Formula, Symmetry, System, Theory, Remark, Isotropic ¹¹B hyperfine coupling constant [MHz], Axial part b of the boron-11 hyperfine tensor (where A∥ = a + 2b) [MHz]
h-BN, P63/mmc, "Be on B's site next to Be on B's site, at the measured lattice, charge 0, spin 1, about C1 symmetry, nucleus: B with 3 N at 1.44 to 1.46 Å, 3.97 Å from the atom with the most spin", r2SCAN on HSE06 geometries, in a test radical the isotropic part was over 25% off the all-electron value, -10.2, 1.46